Simulation summary

formula & space group & case & method & remark & result \\
\hline
La2Ni3AgSi4 & P-4m2, tetragonal & neutral silver interstitial, supercell of 30 atoms & HSE & - & density of states within about 0.4 eV of the Fermi level 0.314 states/eV per atom \\
Fe5Al8 & I-43m & - & MVS & - & density of states within about 0.4 eV of the Fermi level 0.418 states/eV per atom; spin polarisation near the Fermi level -35.72 %; largest spin moment on one atom 2.349 μB \\
Mg2IrCuO6 & R3, rhombohedral & neutral copper monovacancy, supercell of 40 atoms & HSE & - & density of states within about 0.4 eV of the Fermi level 0.348 states/eV per atom \\
W2Mo2CrC5 & Amm2 & - & GAM & - & density of states within about 0.4 eV of the Fermi level 0.233 states/eV per atom \\
HfPd5In4 & P4/mmm, tetragonal & neutral hafnium antisite on the palladium site (site 2 of 3), supercell of 40 atoms & GGA-PBEsol & - & density of states within about 0.4 eV of the Fermi level 0.436 states/eV per atom \\
Mn3AuN & Pm-3m, cubic & - & r2SCAN+rVV10 & not the ground state & density of states within about 0.4 eV of the Fermi level 0.257 states/eV per atom; spin polarisation near the Fermi level -18.90 %; largest spin moment on one atom 3.463 μB \\
Ti2MnFePt2Al2 & P-4m2, tetragonal & - & GGA-PBEsol & - & density of states within about 0.4 eV of the Fermi level 0.420 states/eV per atom; spin polarisation near the Fermi level 26.85 %; largest spin moment on one atom 1.238 μB \\
TiNb3Co7Cu & R3m, rhombohedral & substitutional lithium impurity at the copper site, 1-in-4 replacement & optPBE-vdW & - & density of states within about 0.4 eV of the Fermi level 1.404 states/eV per atom \\
Rb2PdF5 & P4/mmm, tetragonal & substitutional oxygen impurity at the fluorine site (6-fold site), 1-in-20 replacement & r²SCAN & - & density of states within about 0.4 eV of the Fermi level 0.106 states/eV per atom \\
MnCo2Ge & Fm-3m, cubic & substitutional iridium impurity at the manganese site, 25% Ir doping & r²SCAN & - & density of states within about 0.4 eV of the Fermi level 0.391 states/eV per atom; spin polarisation near the Fermi level 19.92 %; net spin moment of the cell 20.37 μB; largest spin moment on one atom 3.426 μB \\
Sc3TiN4 & Cmmm, orthorhombic & neutral scandium monovacancy (site 1 of 2), supercell of 32 atoms & HSE & - & density of states within about 0.4 eV of the Fermi level 0.092 states/eV per atom \\
Ti4AlSiN2 & P-6m2 & - & HISS & - & density of states within about 0.4 eV of the Fermi level 0.329 states/eV per atom \\
Mg6GaSn & P4/mmm, tetragonal & - & r2SCAN+SOC & - & density of states within about 0.4 eV of the Fermi level 0.349 states/eV per atom \\
ZrNi2In5 & C2/m & Fe substituting for Ni, 1 in 8 & GGA-PBEsol & - & density of states within about 0.4 eV of the Fermi level 0.431 states/eV per atom; spin polarisation near the Fermi level -14.56 %; net spin moment of the cell 1.909 μB; largest spin moment on one atom 1.861 μB \\
MgPd7Te2 & Fmmm, orthorhombic & - & optB88-vdW & - & density of states within about 0.4 eV of the Fermi level 0.469 states/eV per atom \\
ZrTiNi4Si12 & C2/m, monoclinic & - & DFT-LDA & - & density of states within about 0.4 eV of the Fermi level 0.436 states/eV per atom \\
YPt2Pd3 & R-3m, rhombohedral & - & r²SCAN & - & density of states within about 0.4 eV of the Fermi level 0.710 states/eV per atom \\
MnNi6Zn & P-6m2 & neutral Ni vacancy (site 2 of 2), 24-atom cell & HSE12s & - & density of states within about 0.4 eV of the Fermi level 0.261 states/eV per atom; spin polarisation near the Fermi level -6.84 %; net spin moment of the cell 29.41 μB; largest spin moment on one atom 4.271 μB \\
FeCo2PtNi4 & P4/mmm, tetragonal & - & GGA-PBEsol & - & density of states within about 0.4 eV of the Fermi level 1.147 states/eV per atom; spin polarisation near the Fermi level -59.80 %; largest spin moment on one atom 2.805 μB \\
A15 Mo3Al & Pm-3n, cubic & substitutional iron impurity at the molybdenum site, 4.17% Fe doping & HSE & - & density of states within about 0.4 eV of the Fermi level 0.400 states/eV per atom \\
Zr4MoGe3 & I4/mcm, tetragonal & - & DFT-LDA & - & density of states within about 0.4 eV of the Fermi level 0.650 states/eV per atom \\
Ga8Al2N4As3P3 & Pm, monoclinic & - & mBEEF & - & density of states within about 0.4 eV of the Fermi level 0.070 states/eV per atom \\
Mg3Ga & P-6m2, hexagonal & neutral magnesium interstitial, supercell of 48 atoms & HSE & - & density of states within about 0.4 eV of the Fermi level 0.339 states/eV per atom \\
Mg3AgIn12 & P4/mmm & neutral N interstitial, 32-atom cell & r2SCAN+rVV10 & - & density of states within about 0.4 eV of the Fermi level 0.374 states/eV per atom \\
Ti2MoAl & P4/mmm, tetragonal & neutral titanium monovacancy, supercell of 32 atoms & HSE & - & density of states within about 0.4 eV of the Fermi level 0.569 states/eV per atom \\
AgPdAu2Sn16 & P2, monoclinic & - & rMS-RPBEl & - & density of states within about 0.4 eV of the Fermi level 0.411 states/eV per atom \\
VMnIrNi & Pmmm & neutral Mn-on-Ir antisite, 32-atom cell & r2SCAN+rVV10 & doubtful & density of states within about 0.4 eV of the Fermi level 0.767 states/eV per atom; spin polarisation near the Fermi level -37.01 %; net spin moment of the cell 21.75 μB; largest spin moment on one atom 3.447 μB \\
Ti4Co3 & R-3, rhombohedral & neutral titanium monovacancy (next to 7 Co and 7 Ti), supercell of 28 atoms & GGA-PBEsol & - & density of states within about 0.4 eV of the Fermi level 1.153 states/eV per atom; spin polarisation near the Fermi level 11.54 %; net spin moment of the cell 5.4 μB; largest spin moment on one atom 0.548 μB \\
MnAu6CdAg & Cm, monoclinic & - & GGA-PBEsol & - & density of states within about 0.4 eV of the Fermi level 0.310 states/eV per atom; spin polarisation near the Fermi level -9.97 %; largest spin moment on one atom 4.049 μB; energy of mixing from MnAu6Ag2 and MnAu6Cd2 in the C2/m structure -9.478 meV/atom \\
PdFe2CoNi & P4mm, tetragonal & - & r²SCAN & - & density of states within about 0.4 eV of the Fermi level 0.701 states/eV per atom; spin polarisation near the Fermi level -58.33 %; largest spin moment on one atom 3.223 μB \\
TiTaAl2 & P4/mmm, tetragonal & - & BEEF-vdW & - & density of states within about 0.4 eV of the Fermi level 0.630 states/eV per atom \\
CaNi3Al2 & P6/mmm, hexagonal & substitutional strontium impurity at the calcium site, 1-in-6 replacement & vdW-DF3-opt2 & - & density of states within about 0.4 eV of the Fermi level 0.448 states/eV per atom \\